## zircon (ZrSiO4)
r2SCAN results
net magnetic moment μ: 0.00 μB/atom